We ran rev-vdW-DF2//r2SCAN+rVV10 on the reaction Ni(py)* + pyridine(g) → Ni(py)2* (py = pyridine) at a top Ni atom (originally bonded to 5 Cl) on NiCl2 (10-14) surface (1.44 nm² surface cell) (remark: not checked against measurements; its electronic state is in doubt) and found that its reaction energy of the ligand's uptake is -0.06 eV.
When the reaction Hf(NMe2)* + F* + HNMe2(g) → Hf(NMe2)2* + HF(g) at a top Hf atom (originally bonded to 6 F) on HfF4 in amorphous form (1.39 nm² surface cell) is calculated with RPBE//r2SCAN+rVV10 (remark: not checked against measurements; one site of one small amorphous model), the reaction energy of the ligand's uptake is 1.74 eV.
We ran HSE06-D3(BJ)//r2SCAN+rVV10 on the reaction Al(acac)* + F* + Sn(acac)2(g) → Al(acac)2* + SnF(acac)(g) at a top Al atom (originally bonded to 5 F) on (11-20)-oriented α-AlF3 (1.39 nm² surface cell) (remark: not checked against measurements; a state may be metastable) and found that its reaction energy of the ligand's uptake is -0.57 eV.
We ran rev-vdW-DF2//r2SCAN+rVV10 on the reaction CaCl* + F* + SiCl4(g) → CaCl2* + SiFCl3(g) at a top Ca atom (originally bonded to 7 F) on CaF2 (111) surface (1.52 nm² surface cell) (remark: not checked against measurements) and found that its reaction energy of the ligand's uptake is -0.51 eV.
When the reaction Zr* + F* + SiBr4(g) → ZrBr* + SiFBr3(g) at a top Zr atom (originally bonded to 6 F) on (-111)-oriented β-ZrF4 surface (1.80 nm² surface cell) is calculated with ωB97M-V//r2SCAN+rVV10 (remark: not checked against measurements), the reaction energy of the ligand's uptake is -0.23 eV.
We ran r2SCAN+rVV10 on the reaction Hf(OCH3)* + F* + Si(CH3)3(OCH3)(g) → Hf(OCH3)2* + SiF(CH3)3(g) at a top Hf atom (originally bonded to already come out onto the surface, 6.3 Å from its site, and has 6 F) on fluorinated (-111)-oriented slab of monoclinic HfO2 with 18.3 × 10¹⁴ fluorine atoms per cm² (reconstructed surface, 1.31 nm² cell) (remark: not checked against measurements; includes a rearrangement of the surface; the surface has many rebuilt forms, and lower ones may exist; the surface is metastable, as it has a lower form) and found that its reaction energy of the ligand's uptake is -0.37 eV.
We ran HSE06-D3(BJ)//r2SCAN+rVV10 on the reaction Hf(CH3)* + F* + Al(CH3)3(g) → Hf(CH3)2* + AlF(CH3)2(g) at a top Hf atom (originally bonded to 6 F) on amorphous HfOF2 (1.39 nm² cell) (remark: not checked against measurements; one site of one small amorphous model) and found that its reaction energy of the ligand's uptake is 0.46 eV.
We ran r2SCAN+rVV10 on the reaction Ga* + F* + Al(CH3)3(g) → Ga(CH3)* + AlF(CH3)2(g) at a top Ga atom (originally bonded to 3 F and 2 O) on surface-fluorinated β-Ga2O3(010), 11.6 F nm⁻² (1.37 nm² surface cell) (remark: not checked against measurements; the surface is metastable, as it has a lower form) and found that its reaction energy of the ligand's uptake is -1.11 eV.
When the reaction Ga* + F* + SiI4(g) → GaI* + SiFI3(g) at a top Ga atom (originally bonded to 5 F) on GaF3(01-12) at its fivefold site (2.01 nm² cell) is calculated with r2SCAN+rVV10 (remark: not checked against measurements; a state may be metastable), the reaction energy of the ligand's uptake is -0.93 eV.
We ran r2SCAN+rVV10 on the reaction La(OCH3)* + CH3OH(g) → La(OCH3)2* + H* (on O) at a top La atom (originally bonded to 6 O) on hexagonal La2O3(0001) with no adsorbed species (1.20 nm² surface cell) (remark: not checked against measurements) and found that its reaction energy of the ligand's uptake is -1.41 eV.
When the reaction Al(OCH3)* + F* + CH3OH(g) → Al(OCH3)2* + HF(g) at a top Al atom (originally bonded to 3 F and 3 O) on fluorinated α-Al2O3 (0001) surface with an F coverage of 10.2 nm⁻² (reconstructed surface, 1.37 nm² cell) is calculated with HSE06-D3(BJ)//r2SCAN+rVV10 (remark: not checked against measurements; the starting site has a lower form; the surface has many rebuilt forms, and lower ones may exist), the reaction energy of the ligand's uptake is -0.21 eV.
When the reaction HfI3* + F* + HI(g) → HfI4* + HF(g) at a top Hf atom (originally bonded to 6 F) on HfF4 (100) surface (1.52 nm² surface cell) is calculated with r2SCAN+rVV10 (remark: not checked against measurements), the reaction energy of the ligand's uptake is 1.26 eV.